1. short-circuited Pt/PbTiO<sub>3</sub>/Pt heterostructure (tetragonal P4mm film, all layers (001)-oriented), 17 cation planes thick, ending in TiO2, fcc Pt strained to fit the film, abrupt single-domain model: PBEsol with a finer k-mesh on r2SCAN+rVV10 geometries (remark: the same calculation in HSE06 missed its lab check; a band edge may be pinned at the Fermi level) electron barrier (interface that the polarization points away from) 0.66 eV, electron barrier (interface that the polarization points toward) 0.16 eV, hole barrier (interface that the polarization points away from) 1.02 eV, hole barrier (interface that the polarization points toward) 1.51 eV
2. interstitial H atom in a stack of amorphous SiO<sub>2</sub> between two Ru(0001) electrodes, with 1.1 excess O atoms per nm², 6.2 Å from the electrode's outer plane at interface 1, in the amorphous SiO2, 10.5×10¹³ per cm²: DFT (r2SCAN) (remark: one site in one model; the defect moves or rebonds away from this site; only one void was searched; not checked against measurements) formation energy at the electrode's Fermi level (against H2 molecules) 0.93 eV
3. diamond cubic Si [Fd-3m], Pt on Si's site next to interstitial F, charge 0, spin 1/2, about Cs symmetry, nucleus: Si with 1 F at 1.85 Å, 1 Pt at 2.25 Å and 2 Si at 2.34 Å, 2.25 Å from the atom with the most spin: DD-PBE0 on HSE06 geometries (remark: sensitive to the k-mesh) net spin on the atom (in its Voronoi cell) 0.022 electrons
4. Pt [Fm-3m], C trapped at a vacancy, C next to 5 Pt: DFT (r2SCAN) (remark: run without spin, though r2SCAN would give the crystal moments) vibrational energy ħω of C in the fixed host (lowest of three modes) 61 meV, vibrational energy ħω of C in the fixed host (middle of three modes) 73 meV, vibrational energy ħω of C in the fixed host (highest of three modes) 73 meV